Calculated properties

Cd4Te3Se (Pmm2), Sb on Te's site; r²SCAN+rVV10, against HSE06's band edges; acceptor energy level E_A measured from the top of the valence band 0.63 eV; min(E_T − E_V, E_C − E_T) for the deepest defect level 0.63 eV
Mo7SF48 (Im-3m), start: r²SCAN; GW (G₀W₀@r²SCAN); calculated band gap 8.9 eV
ZnCd2S3 (Imm2, #44); DFT (r2SCAN); bulk modulus 66 GPa
AlWSi (P3_212, #153); r²SCAN, from the Fermi surface; mean plasma frequency 3.17 eV
(010) Al2SiTe surface (Pna2_1, #33); DFT (r2SCAN); surface energy γ 0.7 J/m^2
La2In (P-6m2); DFT (r2SCAN); shear modulus 20 GPa; Young's modulus of elasticity 51 GPa
Chevrel-phase Mo3Se4; DFT (r2SCAN); bulk modulus 31 GPa
Na7Sr8Mn8AgH48 (Cm); DFT (r2SCAN); ΔE_f -0.3 eV/atom
(101) Al2GaN3 surface (Cm, #8); band alignment in G0W0 (on r²SCAN's bands); EA (G0W0) 2.09 eV; height of the G0W0 conduction band minimum above the proton reduction level at pH 7 1.94 eV; O₂/H₂O redox energy at pH 7 relative to the G0W0 quasiparticle VBM 2.11 eV; G₀W₀ minimum band-edge margin for overall water splitting at neutral pH on the lowest-energy surface 1.94 eV
V12Sr16O39 (P1, #1); DFT (r2SCAN) (remark: the magnetic order is undecided); total magnetic moment per atom 0.0 Bohr magnetons per atom
GaMgAgTe3 (Cc, #9); DD-RSH-CAM with spin-orbit coupling; calculated lowest direct band-to-band transition energy minus band gap in DD-RSH-CAM 0.00 eV
ZnCd2Te2Se (Cmc2_1, #36), neutral vacant selenium site, Se-rich; r²SCAN+rVV10; E_form 3.1 eV